DFT results

Calculations on Ti substituting for Ni at the Σ7 (321)[-111] symmetric tilt grain boundary in CsCl-type NiAl (most stable site, one solute atom per 0.92 nm²) with r²SCAN yield a shortest Ti-Ni distance from the solute of 2.55 Å, a shortest Ti-Al distance from the solute of 2.57 Å, a Hirshfeld magnetic moment of the Ti solute of 0.00 μB and a Voronoi volume of the Ti solute of 14.6 Å³.